Calculated properties

With HSE06, we obtain for Pt_Si + H near the Si$_4$O$_5$N$_2$/Si(001) interface (3.4 Å into the Si from interface 1) (remark: one site in one model; not checked against measurements) a hydrogen binding energy at ε$_F$ = ε$_{VBM}$(Si), taking interstitial H at a depth of 5.5 Å in Si as the reference (positive when binding is favourable) of 0.92 eV, an E$_{bind}$ w.r.t. interstitial H lying 5.5 Å into the Si (mid-gap Fermi energy in Si, positive for exothermic binding) of 1.28 eV and a binding energy E$_B$ in the n-type limit (E$_F$ at the Si CBM, reference: H interstitial 5.5 Å into the Si, positive means bound) of 1.51 eV.